ordered Ge0.25Si0.75 (#115) / PBEsol / lattice constant a 3.889 Å / lattice constant c 5.490 Å
platinum palladium silicide (Pt3PdSi4) (#6), biaxially strained by +1.5% in the ordered crystal's own (010) plane / LDA / lattice constant a 5.622 Å / lattice constant b 3.503 Å / lattice constant c 6.016 Å